monolayer SnS in the SnS-type structure, at +2% strain along the armchair axis with the other axis held, uniform polarization reversal at fixed lattice by LDA (remark: not checked against measurements) => activation barrier for polarization switching 7.59 meV per 4-atom cell
In2O3 with an amorphous structure, In atom (bonded to 4 O and 1 H; to 5 O without the defect; 1.86 Å from the defect) at interstitial H (charge -1; as H on metal; nearest metals In at 1.8 Å, In at 1.9 Å, In at 2.8 Å, In at 2.9 Å and In at 3.5 Å) by r²SCAN (remark: not checked against measurements; a learned potential made the glass; usually not the lowest form at this charge; without the cell's charged background, about 0.2 eV higher per unit of positive charge; with the core hole its sign may differ) => ΔE_B(In 1s, initial state) with respect to the pristine-film In average 0.30 eV, In 1s binding energy shift in the initial-state approximation, relative to the same atom without the defect 0.25 eV
tetragonal hafnium oxide, point defect N_O by r²SCAN => unpaired electron number in the q = +5 state 0.0, unpaired electron number in the q = +4 state 1, unpaired electron number in the q = +3 state 0.0, unpaired electron number in the q = +2 state 1, unpaired electron number in the q = +1 state 0.0, unpaired electron number in the q = -1 state 0.0
the transition state of the gas-phase protolysis HfCl4 + HCOOH → Hf(HCOO)Cl3 + HCl, singlet path by ωB97X-D3(BJ) => breaking Hf–Cl bond length 2.81 angstrom, Mayer bond order of the scissile hafnium–chlorine bond 0.33, breaking H–O bond length 1.86 angstrom, Mayer bond order of the scissile hydrogen–oxygen bond 0.05, interatomic distance R(Hf-O) of the incipient bond 2.06 angstrom, Mayer's bond order for the nascent hafnium-oxygen bond 0.87
rock salt tantalum carbide (#225), r²SCAN geometry by HSE06 + Boltzmann transport with a constant mean free path (remark: not checked against measurements) => three-axis average of the transverse orbital MR at a field-mean free path product of 100 T nm 0.23 %, three-axis average of the transverse orbital MR at a field-mean free path product of 1000 T nm 10 %, orbital contribution to the longitudinal magnetoresistance at Bλ = 100 T nm, averaged over x, y and z 0.098 %, orbital contribution to the longitudinal magnetoresistance at Bλ = 1000 T nm, averaged over x, y and z 2.9 %
K3Au5Pb (#74), r2SCAN-optimized geometry with lattice parameters a < c < b by r²SCAN + spin-orbit coupling + Boltzmann transport with a constant mean free path (remark: the same calculation in r2SCAN missed its lab check; so anisotropic that a polycrystal's value can lie far from the mean) => Hall carrier density at 295 K from the absolute value of the average Hall coefficient 0.162 ×10²² cm⁻³, Hall mobility at 295 K divided by the mean free path in nm 7.09 cm² V⁻¹ s⁻¹
melt-quenched amorphous InGaZnO4 (quench rate 3 K/ps), O atom (neighbours Ga at 1.96 Å (which has 5 O), In at 2.16 Å (5 O), In at 2.19 Å (6 O), In at 2.21 Å (4 O); 2.52 Å from the defect) at an O vacancy holding one H (charge +1; as H on metal; the missing O was bonded to 3 Ga; nearest metals Ga at 1.6 Å, Ga at 2.1 Å, Ga at 2.7 Å, Ga at 2.8 Å and In at 3.3 Å) by r²SCAN (remark: not checked against measurements; a learned potential made the glass; includes a lasting rearrangement of the glass; without the cell's charged background, about 0.2 eV higher per unit of positive charge; with the core hole its sign may differ) => ΔE_B(O 1s, initial state) with respect to the pristine-film O average 0.23 eV, O 1s binding energy shift in the initial-state approximation, relative to the same atom without the defect -0.64 eV
polar orthorhombic (Pca21) ZrO2, stress-free, uniform polarization reversal with the polar and spacer layers swapping roles by HSE06 on r²SCAN+rVV10 geometries (remark: the band's highest image may be no saddle; another path to the same state is lower) => theoretical band-gap energy (at the transition state) 6.21 eV
a-Si3N4 with an areal density of 4.3 per nm² for NH2 and 4.3 per nm² for NH, (cyclopentadienyl)tris(dimethylamido)hafnium adsorbed on a full inhibitor layer of benzotriazole (bound by benzotriazole + NH2* → C6H4N3* + NH3; 3.4 per nm²), less one molecule per cell,, 1.16 nm² supercell by transition-state theory on ωB97M-V//r²SCAN+rVV10 (remark: not checked against measurements; one patch of a glass that a learned potential made; the slab has a lower form; with estimated vibrations) => Arrhenius E_a for molecular desorption at 250 °C 1.09 eV, base-10 logarithm of the rate constant for desorption of the intact molecule in s⁻¹ at 150 °C 6.1, base-10 logarithm of the rate constant for desorption of the intact molecule in s⁻¹ at 250 °C 8.6, base-10 logarithm of the rate constant for desorption of the intact molecule in s⁻¹ at 350 °C 10.2
F at the Σ11 (113)[1-10] symmetric tilt grain boundary in fcc Ir, solute concentration per unit boundary area: 1.17 nm⁻² by PBEsol (remark: the same calculation in r2SCAN missed its lab check) => lowest segregation energy E_seg,min with respect to the most stable solute site in bulk Ir (negative if bound) -1.09 eV
single cobalt adatom on the bare NiSi(010) surface indexed in the Pnma setting with b as the smallest lattice parameter by transition-state theory on RPBE with r²SCAN+rVV10's prefactor (remark: the same calculation in r2SCAN+rVV10 missed its lab check on barriers; functionals disagree on its spin; the thin slab distorts; the surface is metastable, as it has a lower form) => hopping rate per path in the easiest direction at 25 °C 3.7e-09 s⁻¹, hopping rate per path in the easiest direction at 100 °C 7.2e-05 s⁻¹, hopping rate per path in the easiest direction at 250 °C 5.6 s⁻¹, hopping rate per path in the easiest direction at 400 °C 2900 s⁻¹
bare AlN(10-10), Cl atom (bonded to Al, and to Al of the surface) of intact adsorbed AlMe2Cl, coverage 1.08 per nm² by HSE06 ΔSCF on r²SCAN+rVV10 geometries (remark: its lab check passed, but had no case like this; at best metastable, as a reacted form is lower) => Cl 2p3/2 binding energy (referenced to the vacuum level of the adsorbate-free surface, calibrated to one measured line) 204.76 eV